DFT results

ScRuSb (Pnma)
functional: PBE
enthalpy of formation: -0.66 eV/atom